Simulation summary

SevenNet-l3i5 (machine-learned potential) run on hexagonal RuSi in P-6m2 (remark: without LO-TO splitting) finished: highest zone-center phonon frequency = 397 cm⁻¹
MACE-MPA-0 (machine-learned potential) run on orthorhombic TaNb2N3 in Cmcm, Cmcm configuration, 44% heteroatomic pairs finished: volume = 10.9 Å³ per atom
vdW-DF-cx run on SnSi5C4Ge2 in P3m1, -1% uniaxial strain along [1-100] finished: density of states within about 0.4 eV of the Fermi level = 0.167 states/eV per atom
PET-MAD-S 1.6 (machine-learned potential) run on CaIn in Pm-3m, +2% uniaxial strain along [111], other dimensions held finished: energy relative to the unstrained cell = 2.920 meV/atom, uniaxial stress, positive in tension = 1.574 GPa
DFT-LDA run on rhombohedral Fe3Co2Pd2 in R3m, -3.6% [0001] uniaxial strain finished: net magnetic moment = 1.59 μB per atom
DFT (PBEsol) run on TiTaAl2 in C2/m finished: calculated band gap = 0.00 eV
DFT-LDA run on tetragonal GeSc2Se2Te2 in I-4m2, +1.6% (001) biaxial strain finished: volume = 25.7 Å³ per atom
r2SCAN meta-GGA run on orthorhombic HfTi3O8 in Immm, +3.6% (001) biaxial strain (remark: doubtful) finished: energy relative to the unstrained cell = 50.09 meV/atom
MACE-MPA-0 (machine-learned potential) run on orthorhombic Fe3CoNi8 in Pmmm, -1.2% (001) biaxial strain finished: energy relative to the unstrained cell = 2.959 meV/atom, mean in-plane stress, positive in tension = -3.652 GPa
DFT (PBEsol) run on monoclinic AuAg3Sn4 in C2/m finished: calculated band gap = 0.00 eV
rev-vdW-DF2 run on Cr2Se2Te in R3m finished: formation energy = -0.29 eV per atom
MACE-MPA-0 (machine-learned potential) run on cubic PtLiSi in F-43m, +3% (001) biaxial strain finished: energy relative to the unstrained cell = 7.206 meV/atom, mean in-plane stress, positive in tension = 2.560 GPa